Relaxed structures from a DFT study of a free-standing 1.68 nm thick (10-10) film of Pd2Si (P-62m); 21 atomic layers, both faces Pd-terminated and cut 0.34 Å above the next Si layer

They can include metastable forms, forms that only their symmetry keeps from distorting, and reference structures, such as a clean host or a free molecule. Many lattices were held, and may come from another functional.

A film (18 Pd and 9 Si atoms), relaxed in PBEsol:
27
Lattice="3.5042 0 0 0 6.4791 0 0 0 30.6" pbc="T T F"
Pd 1.752 1.673 7.782
Si 0 3.285 8.035
Pd 0 5.668 8.232
Pd 1.752 3.933 9.706
Si 1.752 6.463 9.673
Pd 0 1.671 9.888
Pd 0 5.568 11.187
Si 0 3.223 11.647
Pd 1.752 1.133 12.012
Pd 1.752 4.457 13.098
Si 0 6.434 13.449
Pd 0 2.339 13.844
Pd 1.752 0.631 15.3
Si 1.752 3.198 15.3
Pd 0 4.905 15.3
Pd 0 2.339 16.756
Si 0 6.434 17.151
Pd 1.752 4.457 17.502
Pd 1.752 1.133 18.588
Si 0 3.223 18.953
Pd 0 5.568 19.413
Pd 0 1.671 20.712
Pd 1.752 3.933 20.894
Si 1.752 6.463 20.927
Pd 0 5.668 22.368
Si 0 3.285 22.565
Pd 1.752 1.673 22.818

A film (18 Pd and 9 Si atoms), relaxed in r2SCAN:
27
Lattice="3.5042 0 0 0 6.4791 0 0 0 30.6" pbc="T T F"
Pd 1.752 1.676 7.678
Si 0 3.286 7.939
Pd 0 5.676 8.136
Pd 1.752 3.939 9.604
Si 1.752 6.465 9.594
Pd 0 1.679 9.82
Pd 0 5.557 11.13
Si 0 3.215 11.605
Pd 1.752 1.124 11.97
Pd 1.752 4.463 13.076
Si 0 6.426 13.42
Pd 0 2.338 13.824
Pd 1.752 0.635 15.3
Si 1.752 3.195 15.3
Pd 0 4.906 15.3
Pd 0 2.338 16.776
Si 0 6.426 17.18
Pd 1.752 4.463 17.524
Pd 1.752 1.124 18.63
Si 0 3.215 18.995
Pd 0 5.557 19.47
Pd 0 1.679 20.78
Pd 1.752 3.939 20.996
Si 1.752 6.465 21.006
Pd 0 5.676 22.464
Si 0 3.286 22.661
Pd 1.752 1.676 22.922
